Computed values

When a single Co adatom on Al(111) with Mn in a quarter of its top layer is calculated with GGA-PBEsol (remark: functionals disagree on its spin; the added element's arrangement is assumed), the distance to the closest Al atom at the transition state for the easiest surface hop is 2.21 Å, the vertical distance above the clean surface's outermost atom at the saddle of the minimum-barrier hop is 1.38 Å, the Bader charge at the transition state of the lowest-barrier hop is -1.66 e and the abs(m_s) of the adatom from Hirshfeld partitioning, saddle point of the lowest-barrier hop is 0.53 Bohr magnetons.